Computed values

Compound & Symmetry & Case & Functional & Remark & Vacuum work function [eV] \\
\hline
ScCuB (100) surface & Cmcm, orthorhombic & 3.4 Å thick & HSE06 & - & 3.3 \\
Cs₂NaScH₆ & - & slab cut parallel to the (110) plane, ≈9 Å thick, H → I substitution at the outermost H sites & HSE06 & doubtful: this k-mesh is coarse for a metal & 3.1 \\
Co₂AuSn₄ (101̄1) surface & R3̄m, rhombohedral & 10.7 Å thick & HSE06 & - & 4.4 \\
hR6-CaSi₂ (112̄0) surface & - & 3.9 Å thick & r2SCAN & - & 3.6 \\